Computed values

Compound  Symmetry  Case  Method  Remark  Result
zinc-blende AlAs  F-43m  Hf on Al's site  DD-RSH-CAM  this method missed its lab check on levels  emission width at 300 K (hole capture at charge 0) 0.23 eV
rutile (titania)  -  point defect $\mathrm{Sr_{Ti}}$  DD-RSH-CAM  -  emission width at 300 K (electron capture at charge -1) 0.77 eV
beta-silicon nitride  P6$_3$/m  point defect $\mathrm{Ti_{Si}}$  DD-RSH-CAM  this method missed its lab check on levels  emission width at 300 K (hole capture at charge -1) 0.73 eV
B3 aluminium phosphide  -  point defect $\mathrm{W_{Al}}$  DD-RSH-CAM  -  emission width at 300 K (hole capture at charge 0) 0.29 eV
monoclinic zirconium dioxide  -  point defect $\mathrm{Ta_{Zr}}$  DFT-HSE06  a lower state may be missing; this method missed its lab check on levels  emission width at 300 K (hole capture at charge 0) 0.65 eV
tetragonal magnesium fluoride  -  point defect $\mathrm{As_{Mg}}$  DFT-HSE06  -  emission width at 300 K (hole capture at charge 0) 0.93 eV
wurtzite AlN  P63mc  interstitial C  DFT-HSE06  a lower state may be missing; this method missed its lab check on levels  emission width at 300 K (hole capture at charge 0) 0.87 eV
silicon carbodiimide nitride  Aea2  point defect $\mathrm{In_{Si}}$  DD-RSH-CAM  a lower state may be missing; this method missed its lab check on levels  emission width at 300 K (electron capture at charge 0) 0.83 eV
B1 magnesia  -  point defect $\mathrm{Ba_{Mg}}$  DD-RSH-CAM  -  emission width at 300 K (electron capture at charge +1) 0.75 eV
rutile germania  -  point defect $\mathrm{P_{O}}$  DFT-HSE06  not checked against measurements  emission width at 300 K (hole capture at charge -1) 0.67 eV
AlSb  F-43m  interstitial Ti  DD-RSH-CAM  a lower state may be missing; a less sure level; this method missed its lab check on levels  emission width at 300 K (electron capture at charge +2) 0.19 eV
2H-tungsten diselenide  -  point defect $\mathrm{Sn_{Se}}$  DD-RSH-CAM  -  emission width at 300 K (electron capture at charge 0) 0.20 eV
rhombohedral yttrium oxyfluoride  R$\bar{3}$m  point defect $\mathrm{Mo_{Y}}$  DFT-HSE06  -  emission width at 300 K (electron capture at charge +2) 0.83 eV
wurtzite GaN  P63mc  Si on N's site  DFT-HSE06  not checked against measurements  emission width at 300 K (hole capture at charge -1) 0.45 eV
3C-silicon carbide  -  point defect $\mathrm{Zn_{C}}$  DFT-HSE06  -  emission width at 300 K (electron capture at charge +2) 0.45 eV
diamond cubic Si  Fd-3m  Er on Si's site  DD-RSH-CAM  not converged with the cell's size; a charge may not be stable; this method missed its lab check on levels  emission width at 300 K (electron capture at charge 0) 0.28 eV
rutile SnO2  P42/mnm  interstitial Fe  DD-RSH-CAM  a lower state may be missing; this method missed its lab check on levels  emission width at 300 K (hole capture at charge +2) 0.71 eV
zinc-blende GeSi  -  point defect $\mathrm{W_{i}}$  DD-RSH-CAM  a lower state may be missing; this method missed its lab check on levels  emission width at 300 K (electron capture at charge +1) 0.17 eV
ZnTe  F-43m  interstitial W  DFT-HSE06  a lower state may be missing; this method missed its lab check on levels  emission width at 300 K (electron capture at charge +2) 0.22 eV
2H-tungsten disulphide  -  point defect $\mathrm{I_{S}}$  DD-RSH-CAM  this method missed its lab check on levels  emission width at 300 K (hole capture at charge 0) 0.18 eV
α-quartz silicon dioxide  -  point defect $\mathrm{Cu_{Si}}$  DD-RSH-CAM  this method missed its lab check on levels  emission width at 300 K (hole capture at charge -2) 0.87 eV
α-aluminium fluoride  -  point defect $\mathrm{As_{F}}$  DFT-HSE06  -  emission width at 300 K (hole capture at charge 0) 0.80 eV
zircon-type ZrSiO$_4$  -  point defect $\mathrm{W_{i}}$  DD-RSH-CAM  a lower state may be missing; this method missed its lab check on levels  emission width at 300 K (hole capture at charge +2) 0.69 eV
cubic scandia  -  point defect $\mathrm{Ti_{Sc}}$, substitutional site 8a, coordination number 6 with O ligands, mean bond length at the site 2.12 Å  DFT-HSE06  this method missed its lab check on levels  emission width at 300 K (hole capture at charge 0) 0.73 eV
carbon  Fd$\bar{3}$m  point defect $\mathrm{Be_{C}}$  DD-RSH-CAM  -  emission width at 300 K (electron capture at charge -1) 0.48 eV
CuAu-ordered AlGaAs$_2$  -  point defect $\mathrm{Ir_{Al}}$, ordered alloy  DFT-HSE06  a lower state may be missing  emission width at 300 K (electron capture at charge +1) 0.27 eV
cubic yttria  -  point defect $\mathrm{Be_{Y}}$, substitutional site 8a, coordination number 6 with O ligands, mean bond length at the site 2.28 Å  DD-RSH-CAM  this method missed its lab check on levels  emission width at 300 K (electron capture at charge 0) 0.71 eV
tetragonal PTO  -  point defect $\mathrm{Ta_{Pb}}$  DFT-HSE06  -  emission width at 300 K (hole capture at charge +2) 0.58 eV
HZO  Cmmm  point defect $\mathrm{Al_{Zr}}$  DD-RSH-CAM  this method missed its lab check on levels  emission width at 300 K (electron capture at charge 0) 0.81 eV
HfSiO4  I41/amd  Mo on Si's site  DFT-HSE06  -  emission width at 300 K (hole capture at charge 0) 0.74 eV
tetragonal BTO  -  point defect $\mathrm{Rh_{Ti}}$  DFT-HSE06  the perfect host is probably unstable at 0 K; a charge may not be stable  emission width at 300 K (electron capture at charge 0) 0.65 eV
disilicon dinitride oxide  Cmc2$_1$  point defect $\mathrm{Co_{Si}}$  DFT-HSE06  this method missed its lab check on levels  emission width at 300 K (hole capture at charge -2) 0.70 eV